Within HSE06, a gallium–vacancy defect pair (Ga$_{Zn}$–Va$_{In}$) in IGZO (P2/m) (Ga and Zn ordered in rows, charge -1, spin 1/2, on the In site with 6 O at a mean 2.19 Å, about Cs symmetry, nucleus: Zn with 5 O at 1.96 to 2.22 Å, 2.02 Å from the atom with the most spin) (remark: the isotropic part lacks core polarization) is found to have a principal ⁶⁷Zn hyperfine value (smallest in size) of -13.4 MHz, a principal ⁶⁷Zn hyperfine value (middle in size) of -18.9 MHz and a principal ⁶⁷Zn hyperfine value (largest in size) of -19.2 MHz.